With DFT (PBEsol), we obtain for ordered K0.5Na0.5InAs [P2_1/m, no. 11] (2 + 2 superlattice) a m_e* of 0.11 m_e.
Calculations on Rb2CuP [Cmcm] with DFT (PBEsol) yield a m_e* of 0.41 m_e.